Computed values

Within r2SCAN shifted to the HSE06 gap, B5 Cu1 O10 Tb1 [Ibam] is found to have an a-axis refractive index at 589 nm of 1.61, an index of refraction along b at a wavelength of 589 nm of 1.72 and an index of refraction for c-polarized light (589 nm) of 1.71.
platinic oxide [R$\bar{3}$m] was studied in r2SCAN+rVV10 shifted to the HSE06 gap, where its ordinary index n$_{o}$ at 589 nm (E ⊥ c) equals 3.00 and its index of refraction for c-polarized light (589 nm) equals 2.28.
Within r2SCAN shifted to the HSE06 gap+SOC, Bi1 N1 Sr3 [P6$_{3}$/mmc] is found to have an ordinary index n$_{o}$ at 589 nm (E ⊥ c) of 3.54 and an index of refraction for c-polarized light (589 nm) of 3.38.
Within r2SCAN shifted to the HSE06 gap, Al1 Li5 S4 [Pmmn] is found to have an a-axis refractive index at 589 nm of 1.99, an index of refraction along b at a wavelength of 589 nm of 2.02 and an index of refraction for c-polarized light (589 nm) of 1.98.
Gd1 Mn1 O6 Te1 [C2/c] was studied in r2SCAN+U shifted to the HSE06 gap, where its refractive index at 589 nm at 29° to the c axis equals 1.91, its refractive index n at 31° from [100] (λ = 589 nm) equals 2.01 and its index of refraction along b at a wavelength of 589 nm equals 2.09.
C30H34O8 [C2] was studied in r2SCAN+rVV10 shifted to the HSE06 gap, where its refractive index n at 14° from [100] (λ = 589 nm) equals 1.60, its index of refraction along b at a wavelength of 589 nm equals 1.72 and its refractive index at 589 nm at 37° to the c axis equals 1.77.
Within r2SCAN+rVV10 shifted to the HSE06 gap, Cs3 Ge1 Se3 [C2/c] is found to have an index of refraction along b at a wavelength of 589 nm of 2.26, a refractive index at 589 nm at 18° to the c axis of 2.28 and a refractive index n at 11° from [100] (λ = 589 nm) of 2.36.
Within r2SCAN+U shifted to the HSE06 gap, Cr1 O24 P6 Ta3 [R3] is found to have an ordinary index n$_{o}$ at 589 nm (E ⊥ c) of 1.75 and an index of refraction for c-polarized light (589 nm) of 1.74.
Within r2SCAN shifted to the HSE06 gap, AgTaO2F2 [P21/m] is found to have a refractive index n at 40° from [100] (λ = 589 nm) of 1.76, an index of refraction along b at a wavelength of 589 nm of 1.87 and a refractive index at 589 nm at 37° to the c axis of 1.97.
C$_{13}$H$_{12}$O$_{4}$ [P2$_{1}$] was studied in r2SCAN+rVV10 shifted to the HSE06 gap, where its index of refraction along b at a wavelength of 589 nm equals 1.67, its refractive index n at 6° from [100] (λ = 589 nm) equals 1.71 and its refractive index (589 nm, nearly ⊥ ab plane) equals 1.89.
Within r2SCAN+rVV10 shifted to the HSE06 gap, LaPS4 [P21/m] is found to have a refractive index at 589 nm at 6° to the c axis of 2.32, an index of refraction along b at a wavelength of 589 nm of 2.40 and a refractive index at 589 nm nearly normal to the bc plane of 2.48.
lithium dititanate [C2/m] was studied in r2SCAN shifted to the HSE06 gap, where its index of refraction along b at a wavelength of 589 nm equals 1.85, its refractive index at 589 nm at 44° to the c axis equals 1.87 and its refractive index n at 46° from [100] (λ = 589 nm) equals 2.04.
Within r2SCAN shifted to the HSE06 gap, La2 O7 Sc2 Sr1 [I4/mmm] is found to have an ordinary index n$_{o}$ at 589 nm (E ⊥ c) of 2.03 and an index of refraction for c-polarized light (589 nm) of 2.07.
Within r2SCAN+rVV10 shifted to the HSE06 gap, C$_{14}$H$_{13}$N$_{3}$O [P2$_{1}$] is found to have an index of refraction along b at a wavelength of 589 nm of 1.71, a refractive index at 589 nm nearly normal to the bc plane of 1.88 and a refractive index at 589 nm at 3° to the c axis of 2.04.
B1 Ba1 F6 Rb1 [P1] was studied in r2SCAN shifted to the HSE06 gap, where its refractive index (589 nm, nearly ⊥ ab plane) equals 1.44, its refractive index at 589 nm in a direction 41° from the b axis equals 1.45 and its refractive index n at 40° from [100] (λ = 589 nm) equals 1.45.
Within r2SCAN+rVV10 shifted to the HSE06 gap, P2 S6 Ti1 [R3] is found to have an ordinary index n$_{o}$ at 589 nm (E ⊥ c) of 3.55 and an index of refraction for c-polarized light (589 nm) of 3.05.